Simulation summary

When a slab model of the orthorhombic Pca21 Hf0.5Zr0.5O2 (011) surface (free-standing, 8 cation layers) ([001] polar axis, Hf and Zr on alternating atomic planes, HCl adsorbed on both surfaces at 3 per 37 Å² each) is calculated with r²SCAN+rVV10 (remark: not checked against measurements; it may have no barrier to the lower form; some molecules are loosely bound and turn easily; sensitive to the arrangement of H; only metastable; the k-mesh can miss a band edge), the ionization energy I at the face with positive polarization charge is 6.87 eV, the electron affinity E_vac − EC on the side with negative bound polarization charge is 4.51 eV and the calculated E_gap (counting any surface states) is 2.97 eV.
We ran HSE06 on r²SCAN+rVV10 geometries on a free-standing (001) slab of monoclinic (P21/c) ZrO2 with 6 cation layers (H2O adsorbed on both faces, 3 per 27 Å² on each) (remark: this method missed its lab check; sensitive to the arrangement of H; the k-mesh can miss a band edge) and found that its mean bulk-based ionization potential (IP) of the top and bottom surfaces is 6.81 eV.
When a slab model of the orthorhombic Pca21 HfO2 (010) surface (free-standing, 6 cation layers) (polar axis c, 2×1 cell, bare, doped with 2 N for O and 1 O vacancy per 53 Å² cell, dopants in the outermost cation layer at the face with the higher vacuum level before doping) is calculated with r²SCAN+rVV10 (remark: not checked against measurements; the k-mesh can miss a band edge), the ionization energy of the face with the higher pre-doping vacuum level is 7.68 eV, the vacuum level minus VBM at the face whose vacuum level was lower before doping is 7.98 eV, the electron affinity of the surface that had the higher vacuum level before doping is 3.68 eV, the electron affinity of the surface that had the lower vacuum level before doping is 3.98 eV and the calculated E_gap (counting any surface states) is 4.01 eV.